First-principles data

| Formula | Space group | Functional | Remark | Formation energy from the elements [eV/atom] | expt. |
|---|---|---|---|---|---|
| IrMnRhTa | I-4m2 | PET-OMat-S (machine-learned potential) | doubtful: it relaxed to a cell whose proportions differ from the given one's by over 8% | -0.5 | - |
| Zr2SnB | R-3m | r2SCAN+rVV10 | - | -0.7 | - |
| B2 PtZr | - | TPSS | doubtful: it includes the strain energy of another functional's geometry | -0.9 | PtZr (Cmcm): formation enthalpy -190 kJ/mol |
| Fe5Pt6Ni | Cmmm | TM | doubtful: it includes the strain energy of another functional's geometry | -0.2 | - |